When a shorted capacitor of polar (Pca21) Hf0.5Zr0.5O2 (111) between Pt(111) electrodes (6 cation planes thick, ordered alloy, fcc Pt strained to fit the film, abrupt single-domain model, polarization counted from cubic fluorite, with La in place of all the outermost cations and 1/2 O removed for each outermost cation at its top interface) is calculated with PBEsol on r2SCAN+rVV10 geometries (remark: not checked against measurements; an electrode reconstructed), the up-minus-down polarization difference in n-type SBH, averaged over both electrodes is -0.13 eV and the [E(P↑) − E(P↓)]/A is 0.00 J m-2.
We ran RPBE on r2SCAN+rVV10 geometries on a shorted capacitor of polar (Pca21) Hf0.5Zr0.5O2 (001) on Ti-ended TiN(111) and under Nb-ended NbN(111) (8 cation planes thick, ordered alloy, rock-salt TiN and rock-salt NbN strained to fit the film, abrupt single-domain model, polarization counted from cubic fluorite) (remark: not checked against measurements; an electrode reconstructed; a band edge may be pinned at the Fermi level; electrons in the film probably pin an interface's barrier) and found that its up-minus-down polarization difference in n-type SBH, averaged over both electrodes is -0.08 eV.
We ran PBEsol on r2SCAN+rVV10 geometries on a shorted capacitor of wurtzite AlN (0001) on Pt(111) and under Ti-ended TiN(111) (8 cation planes thick, fcc Pt and rock-salt TiN strained to fit the film, abrupt single-domain model) (remark: not checked against measurements; an electrode reconstructed) and found that its up-minus-down polarization difference in n-type SBH, averaged over both electrodes is 0.14 eV and its [E(P↑) − E(P↓)]/A is 3.16 J m-2.
When a shorted capacitor of polar (Pca21) Hf0.5Zr0.5O2 (111) between Ru(0001) electrodes (6 cation planes thick, ordered alloy, hcp Ru strained to fit the film, abrupt single-domain model, polarization counted from cubic fluorite, with Mo in place of the metal of the electrode's first plane at its top interface) is calculated with LDA on r2SCAN+rVV10 geometries (remark: not checked against measurements), the up-minus-down polarization difference in n-type SBH, averaged over both electrodes is -0.07 eV and the [E(P↑) − E(P↓)]/A is 0.05 J m-2.